Simulation summary

Compound; Space group; System; Method; Remark; Result
HfO2:Ce (Pca2₁, Ce on 12.5% of cation sites); -; lattice-matched to the polar phase's (111) plane under -2% biaxial strain, own minimum-energy orientation, cation disorder from a single Hf28Ce4O64 SQS; HSE06 on r²SCAN+rVV10 geometries; not checked against measurements; "highest occupied level relative to that of the polar Pca2_1 film, aligned at the anions 0.00 eV; conduction band minimum relative to that of the polar Pca21 film (aligned at the anions) 0.00 eV"
Al2SiO5 on GaN(0001); -; "N atom (bonded to 1 Si at 1.78 Å and 3 Ga at 2.00 to 2.01 Å; bonded to the added Si; 1.5 Å into the GaN from the interface at the Ga face (0001) of GaN) at a Ga dangling bond (backed by three N) with Si in place of the Ga (charge +1; spin moment 1 μB; 1.0 Å into the GaN from the interface at the Ga face (0001) of GaN) in a stack"; HSE06 ΔSCF; "atoms' shifts narrowly missed their lab check; one small model of the interface; the mean of any spin-split line"; N 1s core-level shift relative to the mean binding energy inside defect-free GaN 0.98 eV
4H-SiC; -; Pt substitutional on Si (Pt_Si), 4H polytype, charge +1, spin 1/2, on the hexagonal site of Si, about Cs symmetry, nucleus: Si with 4 C at 1.87 to 1.88 Å, 3.14 Å from the atom with the most spin, mean of 2 alike; PBEsol on HSE06 geometries; the isotropic part lacks core polarization; "A_iso(²⁹Si) -16.1 MHz; b(²⁹Si) (A∥ = a + 2b) -1.34 MHz"
monoclinic HfO2; -; Nb substitutional on Hf neighboring a Sn substitutional on Hf (Nb_Hf–Sn_Hf), charge +1, atom: O with 1 Sn at 2.07 Å, 1 Nb at 2.08 Å and 1 Hf at 2.10 Å, 2.1 Å from the defect; r²SCAN ΔSCF; such values missed their lab check; "ΔEB(O 1s) relative to the same site in the perfect lattice 0.44 eV; O 1s XPS chemical shift vs. the mean of all oxygen sites in the defect-free crystal 0.20 eV; initial-state component of the oxygen 1s XPS chemical shift, referenced to the same crystallographic site in the defect-free host 0.69 eV; final-state term of the O 1s CLS (referenced to the equivalent site in the defect-free bulk) -0.25 eV"
free-standing rutile (P42/mnm) TiO2(110) slab with 6 cation layers; -; 2 Gd_Ti and 1 V_O in a bare 2×1 cell of 38 Å², dopants in the first subsurface cation layer; r²SCAN+rVV10; not checked against measurements; "average effective coordination number of Gd 6.8; average length of the bonds formed by gadolinium 2.328 Å; avg. Gd partial charge (Bader) 2.12 e; distance between the two closest Gd atoms 4.07 Å; shortest Gd–V_O distance 1.02 Å; mean change in the vectors of bonds distant from the dopant sites 0.04 Å"
cubic diamond (C); -; Ge-vacancy complex (Ge_C–V_C), charge +1, spin 1/2, about C2h symmetry, nucleus: Ge with 6 C at 2.02 to 2.04 Å, part of the defect, 2.02 Å from the atom with the most spin; DD-PBE0 on HSE06 geometries; the isotropic part lacks core polarization; "isotropic hyperfine coupling A_iso of the ⁷³Ge nucleus 52.2 MHz; ⁷³Ge axial hyperfine parameter b (defined by A∥ = a + 2b) -0.91 MHz"
zinc-blende GaAs; F-43m; As on Ga's site next to interstitial H, charge -1, C3v symmetry, local vibrational mode: the 2nd highest of 2, a bend or wag of H across its bond to As, 2-fold degenerate; DFT (r2SCAN); -; "ν_harm 786 1/cm; harmonic wavenumber for a supercell of 64 lattice sites with single-k-point sampling 756 1/cm; harmonic vibrational frequency of the deuterated defect (H → D) 559 1/cm"
amorphous SiO2 containing 1.4 free OH per nm²; -; reaction Si(OCH3)4* + 4 H* (on O) → Si vacancy holding 4 H + Si(OCH3)4(g) at a top Si atom (originally bonded to 4 O), 1.45 nm² surface cell; RPBE//r²SCAN+rVV10; "not checked against measurements; a state may be metastable; another Si also takes a fifth neighbour, which the equation doesn't show; one patch of a glass that a learned potential made; the site is in a strained three-membered ring; the surface is metastable, as it has a lower form"; E_des of the etch product 0.54 eV
monoclinic ZrO2; P21/c; Rh on Zr's site, charge -2, spin 1/2, about C1 symmetry, nucleus: Rh with 5 O at 2.02 to 2.19 Å, part of the defect and with the most spin; r²SCAN on HSE06 geometries; this charge is never the stable one; local spin population from Voronoi analysis 0.809 electrons
InGaZnO4 in the amorphous state; -; "O atom (bonded to 2 In, 1 Ga and 1 Zn; 2.57 Å from the defect) at an O vacancy with one H 2.7 Å away (charge -1; as H on metal; the missing O was bonded to 1 In and 2 Zn; the metals nearest to the vacant site are Zn at 1.2 Å, Zn at 1.8 Å, In at 2.3 Å, Ga at 2.9 Å and Ga at 2.9 Å)"; DFT (r2SCAN); "such values missed their lab check; a learned potential made the glass; metals trap two of the electrons, and in HSE06 such forms are almost never as stable as charge +1"; "¹⁷O C_Q -2.42 MHz; quadrupole asymmetry parameter η 0.34"
Ag(111) surface, no adsorbates or surface termination groups; -; reaction W(CO)6 → W(CO)5* + CO* (dissociative adsorption), 1.15 nm² surface cell; r²SCAN+rVV10; this method missed its lab check on barriers; "activation energy with respect to the adsorbed reactant 0.85 eV; TS energy vs. separated reactants 0.40 eV; barrier for the reverse reaction 1.01 eV; energetic span of the reaction path (largest rise from any state to a later one) 0.85 eV"
non-crystalline In-Ga oxide of metal composition In:Ga = 2:1; -; "In atom (bonded to 5 O; 3.00 Å from the defect) at interstitial H (charge -1; as a hydroxyl; nearest metals Ga at 2.4 Å, In at 2.5 Å, In at 2.7 Å, In at 2.9 Å and In at 3.0 Å)"; DFT (r2SCAN); "not checked against measurements; a learned potential made the glass; the structure isn't a minimum in HSE06; it may ionize in a larger cell; metals trap two of the electrons, and in HSE06 such forms are almost never as stable as charge +1; without the cell's charged background, about 0.2 eV higher per unit of positive charge; with the core hole its sign may differ"; "In 1s BE shift (initial state only) vs. mean In BE of the defect-free film 0.29 eV; In 1s binding energy shift in the initial-state approximation, relative to the same atom without the defect 0.21 eV"
WS2; -; recoiling S atom, 2H polytype, bonded to 3 W, 150-atom cell at 0 K, at r2SCAN+rVV10's lattice, kicked along [-1 0.24 0.76 0.03], 38° from pointing at a bonded neighbour, on a line that passes 0.9 Å from the S atom 3.0 Å ahead, one trajectory after a recoil of 20.6 eV; HSE06 on r²SCAN geometries; not checked against measurements; maximum potential energy along the trajectory relative to the perfect crystal 16.80 eV
aq. H2O2 oxidation of AlCl2(H2O)-PH2 (Al-P bond, AlP cluster model); -; 3 extra explicit H2O, [etchant] = 1 M, multistep oxidation pathway; LC-ωPBE-D3(BJ)/SMD//B3LYP-D4; "this method missed its lab check; includes the metal's uptake of water; the metal may hold too few waters"; "relative Gibbs energy of IM3 (bond unbroken, new non-aqua ligand on the metal center, separated reactants = 0, 25 °C) -54.6 kJ/mol; Gibbs energy of the fourth transition state relative to the separated reactants (P-O forms, Al-P breaks, O-O breaks and 2 H transfers, 25 °C) 43.4 kJ/mol; ΔGPC relative to isolated reactants (T = 25 °C) -443.6 kJ/mol"
the aqueous oxidation of the Si-Si bond of SiF-Si at a corner of a ten-atom cage cut from silicon and capped with H, as on a (111) face (a cluster model of silicon) by HO2⁻; -; 3 further explicit waters, etchant at 1 mol/L, multistep oxidation; ωB97M-V/C-PCM//B3LYP-D4; this method missed its lab check; "G(intermediate) − G(separated reactants) with the bond still intact at 25 °C -0.7 kJ/mol; Gibbs energy at 25 °C of the second activated complex (formation of Si–O, scission of Si–Si and O–O, transfer of hydrogen) taking the separated reactants as zero 28.4 kJ/mol"
non-crystalline In-Ga oxide of metal composition In:Ga = 1:5; -; "Ga atom (with a share of the trapped electrons; neighbours O at 1.87, 1.91 and 1.96 Å; nearest metal Ga at 2.66 Å; 1.73 Å from the defect) at an O vacancy (charge 0; the missing O was bonded to 1 In and 2 Ga; nearest metals Ga at 1.5 Å, Ga at 1.7 Å, In at 2.2 Å, Ga at 3.5 Å and Ga at 3.6 Å)"; DFT (r2SCAN); "not checked against measurements; a learned potential made the glass; with the core hole its sign may differ"; "Ga 1s BE shift (initial state only) vs. mean Ga BE of the defect-free film 0.17 eV; Ga 1s binding energy shift in the initial-state approximation, relative to the same atom without the defect 0.28 eV"
layered hexagonal phase of AlN containing calcium at 8.33% and zirconium at 8.33% of the cation sites, constrained to stay flat; -; in-plane lattice fixed to that of wurtzite (0001) at +2% biaxial strain, one Al40Ca4Zr4N48 special quasirandom structure; DFT-PBEsol; not checked against measurements; energy above the wurtzite film 197.5 meV per formula unit
bare θ-TaN(0001), ending in Ta; -; "surface Ta atom (bonded to 3 N, and to 2 F of the adsorbate; 0.1 Å above the adsorbate-free surface's top heavy atom) beside reacted MoF6 (split into F4Mo (on Ta) and 2 × F (on Ta)), coverage 1.12 per nm²"; PBEsol ΔSCF on r²SCAN+rVV10 geometries; "its lab check passed, but had no case like this; the surface is metastable, as it has a lower form; its calibration, in a metal, may not carry over; other products may be lower"; EB(Ta 4f7/2) (EF = 0, calibrated to one experimental line) 23.19 eV
Ge; -; vanadium interstitial, at the measured lattice, charge +1, spin 2, about Td symmetry, nucleus: Ge with 4 Ge at 2.44 to 2.45 Å, 6.19 Å from the atom with the most spin, mean of 12 alike; r²SCAN on HSE06 geometries; a mean over unlike nuclei or directions; local spin population from Voronoi analysis 0.005 electrons
Rh(111) (clean surface); -; ordered monolayer of the alkyne C8H6 (R-C≡CH → RCC* + ½ H2, R = phenyl), Γ = 4.6 molecules nm⁻², 2/cell; BEEF-vdW on rev-vdW-DF2 geometries; "this kind of calculation missed its lab check; such changes were mostly too negative"; overlayer-induced change in work function ΔW -1.43 eV
Ru-Al compound Ru2Al3; I4/mmm, tetragonal; freestanding nanowire (growth direction [110], diameter 0.44 nm), wire stoichiometry Al3Ru2, 5 atoms in the 1D unit cell; PBEsol on rescaled r²SCAN geometries; "functionals differ widely on its moments; its moments gain little, and may vanish with more k-points"; maximum atomic magnetic moment 0.00 Bohr magnetons
amorphous Al2O3 with a surface OH density of 7.2 nm⁻²; -; "N atom (in C16H41N4Ta; bonded to H, 2 C and Ta; donating an H bond to O) of reacted Ta(NtBu)(NEt2)3 (turned into C16H41N4Ta (with H2 from the slab, on O)), adsorbate coverage of 0.45 per nm²"; r²SCAN ΔSCF on r²SCAN+rVV10 geometries; "its lab check passed, but had no case like this; one small patch, and a learned potential made the glass; the surface is metastable, as it has a lower form; other products may be lower"; N 1s core-level binding energy (CLBE, from the surface's pre-adsorption vacuum level, aligned to one measured peak) 404.21 eV
amorphous In-Ga-Zn oxide (In:Ga:Zn = 3:1:1); -; "In atom (bonded to 4 O; to 5 O without the defect; 2.25 Å from the defect) at an O vacancy with one H 2.7 Å away (charge -1; as H on metal; the missing O was bonded to 4 In; the metals nearest to the vacant site are In at 1.9 Å, In at 2.3 Å, In at 2.6 Å, In at 2.7 Å and In at 2.8 Å)"; DFT (r2SCAN); "such values missed their lab check, which had only other elements; a learned potential made the glass; it may ionize in a larger cell; metals trap two of the electrons, and in HSE06 such forms are almost never as stable as charge +1"; "¹¹⁵In quadrupole coupling C_Q (eQV_zz/h) -356 MHz; quadrupole asymmetry parameter η 0.44"
O2 dissociation (O2* → 2 O*) on Ru(0001) with 2.9 preadsorbed PF3 per nm²; -; surface cell area 1.02 nm²; r²SCAN+rVV10//rev-vdW-DF2; "the same calculation in rev-vdW-DF2 missed its lab check on clean surfaces' barriers; the saddle is mainly another motion than the bond's breaking"; reverse barrier referenced to the products adsorbed separately 4.27 eV
MoO2Cl2 on clean Au(111); -; intact molecule, surface coverage 0.86 nm^-2; r²SCAN+rVV10; the real surface's reconstruction is left out; "net charge of the adsorbed species by Bader partitioning -0.08 e; change in work function on adsorption (ΔΦ) -0.04 eV"
bixbyite Y2O3; -; Mn interstitial (Mn_i); DD-RSH-CAM; "a lower state may be missing; less sure for a partly filled d or f shell; the host's gap may be too wide; this method missed its lab check"; "(3+/4+) level relative to the valence band maximum 1.44 eV; (3+/4+) level's depth below the conduction band minimum 5.64 eV; (2+/3+) level relative to the valence band maximum 2.38 eV; (2+/3+) level's depth below the conduction band minimum 4.71 eV; (+/2+) level relative to the valence band maximum 5.82 eV; (+/2+) level's depth below the conduction band minimum 1.26 eV"
amorphous Si3N4 surface terminated with 4.3 NH2 and 4.3 NH per nm²; -; etch step (*N)2(*NH)SiF + HF(g) + H2O(g) → (*N)(*NH)SiF2 + *NH + H2O(g) (HF breaking the Si-N back bond (to *N), with H2O as the proton's relay), reacting Si: initial d(Si-F) = 1.61 Å, d(Si-N) = 1.70, 1.78, 1.82 Å, 1.78 Å bond broken, 1.16 nm² supercell; RPBE//r²SCAN+rVV10; "not checked against measurements; one patch of a glass that a learned potential made; one site of one small amorphous model; the surface is metastable, as it has a lower form"; energy of co-adsorption of both molecules prior to reaction (exothermic negative) -0.93 eV
H-terminated Si(100)-(2×1) (one H per dimer atom); -; "etch step F2(g) → F (on the site's neighbour Si) + F (on the site's neighbour Si), with the surface's Si-Si and As-Si parted (the first reaction of F2 near the Si-Si back bond of (*Si)2(*SiH)SiH; doped with As; As in place of a subsurface Si, two bonds from the site), 1.18 nm² surface cell"; r²SCAN+rVV10; "this method missed its lab check on barriers; another bond may react more easily; for very heavy doping, and the dopant's effect is uncertain by about 0.1 eV; no saddle was found"; activation energy relative to the start of the reaction path 0.00 eV
pristine Zn-O bond near the interface of non-crystalline Al2O3 on ZnO(11-20); -; 0.1 Å into the ZnO from interface 1, total charge 0, reaction: Zn-O + H2 → Zn-H + H-O; r²SCAN + transition-state theory with a kT/h prefactor; "one path at one site in one model; the reactants have a lower arrangement; not checked against measurements"; "base-10 logarithm of the zero-point-corrected forward rate in s⁻¹ at 125 °C 10.7; base-10 logarithm of the zero-point-corrected forward rate in s⁻¹ at 400 °C 11.8"
Al(EtCp)(CH3)2 adsorbed on Al/Ru-terminated RuAl(110); -; -; optB88-vdW//rev-vdW-DF2; "the same calculation in rev-vdW-DF2 missed its lab check on binding energies; an adsorbate's ring lies on the surface, and has nearly left its metal"; "harmonic free energy of adsorption at 10 Pa and 200 °C -1.32 eV; harmonic free energy of adsorption at 10 Pa and 300 °C -0.96 eV; harmonic free energy of adsorption at 10 Pa and 400 °C -0.62 eV"
solid C8H18S2Te (SMILES CC(C)(C)S[Te]SC(C)(C)C); -; C2/c molecular crystal with 2 formula units in the primitive unit cell; rev-vdW-DF2; -; "average Te–S bond length 2.450 Å; shortest non-bonded Te...S distance between molecules 3.41 Å; shortest nonbonded H...H distance between molecules 2.24 Å; shortest non-bonded Te...H distance between molecules 3.10 Å"
NH2/NH3-terminated AlN(0001) (3:1, one ligand on every top Al) after HCl adsorption at 8.0 nm⁻²; -; removal of one surface atom as AlCl3(g), 1.00 nm² surface cell; RPBE//r²SCAN+rVV10; "not checked against measurements; an upper bound; the polar slab has an unscreened field"; energy cost of removal at the easiest site found, with any ligands abstracted from the surface 4.12 eV